Computed values

- silanol-terminated SiO2(101) in the α-cristobalite structure, α_OH = 4.9 OH/nm² (single silanols only), reaction O-MoCl4* + SiH4 → O-MoHCl3* + SiH3Cl (ligand swap with a co-reactant; following O-H* + MoCl5 → O-MoCl4* + HCl; the grafted Mo is bonded to one O of the surface), 1.63 nm² cell: r2SCAN+rVV10 transition-state interatomic distance of the Mo–H bond made in the reaction 1.80 angstrom, transition-state interatomic distance of the Si–Cl bond made in the reaction 2.46 angstrom, TS bond length of the H–Si bond that is cleaved 1.63 angstrom, TS bond length of the Mo–Cl bond that is cleaved 2.51 angstrom, lower bound on the imaginary frequency of the transition state 145 1/cm
- Si(100)-(2×1), with one H on each dimer atom, carrying the product of Mo(CO)6 → Mo(CO)5* + CO, reaction Mo(CO)5* + H2 → Mo(CO)4(H2)* + CO, 1.18 nm² cell: r2SCAN+rVV10 d_TS(Mo–H) of the bond formed in the reaction 2.62 angstrom, d_TS(Mo–C) of the bond cleaved in the reaction 3.02 angstrom, lower bound on the imaginary frequency of the transition state 222 1/cm, zero-point vibrational energy (ZPVE) correction to the transition-state energy vs separated reactants 0.04 eV